First-principles data

formula	space group	case	method	remark	result
hexagonal Sn$_2$InMg$_5$Na$_2$	P6$_3$/mmc	-	r²SCAN	-	K$_0$ 31 GPa
Sr2Au3In6	P-62m	-	r²SCAN	-	shear modulus of elasticity 22 GPa; tensile modulus 59 GPa
orthorhombic Al$_2$Ga$_9$Y$_3$(001)	Immm	-	r²SCAN	on (001), N next to Y, H to Ga and Y	E$_a$(NH$_3$* dissociation, r2SCAN) 1.37 eV; activation barrier E$_a$ for dissociative adsorption of NH$_3$(g) calculated with the r2SCAN functional 0.29 eV; NH$_3$ dissociated-state energy with the fragments next to each other (r2SCAN meta-GGA) -0.45 eV; r2SCAN transition-state energy for NH$_3$ dissociation 0.286 eV
triclinic OsSbTe	P$\bar{1}$	spin-restricted	r²SCAN+rVV10	-	theoretical smallest direct gap 0.54 eV